First-principles data

Mg$_{2}$Ti$_{3}$O$_{8}$ (space group P6$_{3}$mc), Se interstitial; r2SCAN, against HSE06's band edges; donor CTL below the CB minimum 1.33 eV; acceptor ionization energy ΔE$_{A}$ from the valence band edge 3.64 eV; depth of the defect's deepest level from the nearer band edge 1.52 eV